Simulation summary

B1 scandium monosulfide was studied in r²SCAN, where its density of states within about 0.2 eV of the Fermi energy equals 0.518 states/eV per atom, its average band velocity magnitude at EF equals 7.495 10⁵ m/s, its Drude plasma energy ħω_p averaged over directions equals 6.708 eV and its orientationally averaged ρλ figure of merit equals 8.602 10⁻¹⁶ Ω m².

CsCl-type MgPd was studied in PBEsol (remark: doubtful: the k-mesh, or the interpolation on it, may be too coarse), where its density of states within about 0.2 eV of the Fermi energy equals 0.452 states/eV per atom and its average band velocity magnitude at EF equals 7.765 10⁵ m/s.